DFT results

PBEsol predicts that the (0 0 1) facet of Nb<sub>2</sub>VSi<sub>6</sub> (space group C222) (film thickness 6.5 Å) has a N(E) within ~0.2 eV of E<sub>F</sub> of 0.957 states/eV per atom. MACE-MPA-0 (machine-learned potential) gives a neutral P self-interstitial (P<sub>i</sub>) in cristobalite-type boron orthophosphate (space group I-4) (30-atom simulation cell, with respect to the elemental phases) a ΔE<sub>f</sub> of 4.40 eV. PET-MAD-S 1.6 (machine-learned potential) gives Sn<sub>7</sub>Ge<sub>3</sub>Si<sub>2</sub> (space group P3m1) an E<sub>f</sub> of 0.10 eV per atom. PBEsol predicts that a neutral vacancy on the Sr sublattice (VSr) in cubic perovskite strontium titanium oxide (supercell of 40 atoms) has a mean radial shift ⟨Δr⟩ of the defect's first neighbours (negative if inward) of 0.081 Å and a largest host-atom relaxation distance of 0.081 Å. MACE-MPA-0+D3(BJ) (machine-learned potential) gives MgCdTiSnO6 (space group R3) an E<sub>f</sub> of -2.38 eV per atom. PBE gives ZnAlGaSe4 (space group I-4) a theoretical density of 4.543 g/cm^3, an average nearest-neighbor distance of 2.441 Å, a cell length a of 5.620 Å, a c of 11.06 Å, a mean nearest-neighbour (NN) distance of aluminum for a coordination number of 4 of 2.428 Å and a mean nearest-neighbour (NN) distance of gallium for a coordination number of 4 of 2.453 Å. PBEsol predicts that a Pb-on-Al substitution (PbAl) in InAlO<sub>3</sub> (space group R3c) (on 1 of 8 sublattice sites) (remark: doubtful) has a net spin magnetization integrated over the cell of 0.481 μ_B and a maximum atom-resolved spin moment of 0.123 μ_B. PBEsol predicts that MoPb<sub>2</sub> (space group P6<sub>2</sub>22) has a volume per atom of 21.5 Å^3/atom. PBEsol predicts that CrN (chromium(III) nitride) (space group I4/mmm) (remark: doubtful) has a N(E) within ~0.4 eV of E<sub>F</sub> of 0.648 states/eV per atom. PBEsol predicts that HgZnSnSe<sub>2</sub>S<sub>2</sub> (space group C2) has a theoretical density of 5.700 g/cm^3, an average nearest-neighbor distance of 2.410 Å, a cell length a of 7.961 Å, a lattice constant b of 10.87 Å, a c of 5.675 Å and a β angle of the conventional unit cell of 133.9 °. PBEsol predicts that a Se-on-As substitution (SeAs) (site 8 of 8) in Sc<sub>3</sub>B<sub>5</sub>As<sub>8</sub> (space group Pm) (on 1 of 16 sublattice sites) has a ΔE<sub>sub</sub> of -0.55 eV. LDA predicts that the (1 0 0) facet of V<sub>3</sub>B<sub>4</sub> (space group Immm) (film thickness 7.4 Å) has a work function φ of 4.99 eV.